We ran r2SCAN+rVV10 on the reaction P=O + H2O → P(OH)-OH of one molecule with one P=O bond in borophosphosilicate glass with a 3:2:14 molar ratio of boron to phosphorus to silicon (model composition Si28B6P4O75) (at one 1.45 Å bond picked as typical, with the attacked P bonded to O at 1.45, O at 1.56, O at 1.57 and O at 1.61 Å, and the double bond's O to 1 P) (remark: this method missed its lab check on reaction energies; the glass is a bond-switching model) and found that its energy of reaction from the separated gas molecule and glass, negative when energetically favored is -0.15 eV. When the reaction CHNH* → HCN* + H* on Si-terminated tetragonal WSi2(112) is calculated with rev-vdW-DF2 (remark: not checked against measurements; the surface itself rearranges), the reaction energy with each species adsorbed separately is -0.31 eV. When the surface reaction H2O(ads) + O(ads) → 2 OH(ads) on Al/Co-terminated CoAl(110) is calculated with r2SCAN+rVV10//rev-vdW-DF2 (remark: not checked against measurements; the slab's lower magnetic state isn't used), the reaction energy with each species adsorbed separately is -0.85 eV. We ran ωB97M-V//r2SCAN+rVV10 on the reaction Si-H* + Ru(tmm)(CO)3 → Si-Ru(CO)3(tmm·H)* (Ru(tmm)(CO)3 = tricarbonyl(trimethylenemethane)ruthenium) on α-cristobalite SiO2(101) with 4.9 Si-H per nm² (1.63 nm² cell) (remark: not checked against measurements) and found that its energy change of reaction from isolated reactants to adsorbed products is -0.63 eV.